| formula | theory | remark | BDE at 0 K [eV] |
|---|---|---|---|
| gas-phase dissociation AlHPh → AlPh + H | ωB97M-V//ωB97X-D3(BJ) | not checked against measurements | 1.83 |
| gas-phase dissociation WOF4(NHMe2) → WF4(NHMe2) + O | r2SCAN-D4//ωB97X-D3(BJ) | not checked against measurements | 7.67 |
| gas-phase dissociation PdCp(OH) → Pd(OH) + Cp | B2GP-PLYP-D3(BJ)//ωB97X-D3(BJ) | not checked against measurements; a ground state's spin is unsure | 2.38 |
| the gas-phase dissociation Ru(CO)5 → Ru(CO)4 + CO | r2SCAN-D4//ωB97X-D3(BJ) | not checked against measurements | 1.50 |